First-principles data

## Al₄As₃B₂P₃ in P3m1
PBEsol results
heat of formation: -0.1 eV atom⁻¹

## AgCu₃MgSn in R3m
r²SCAN-L results
heat of formation: 0.0 eV atom⁻¹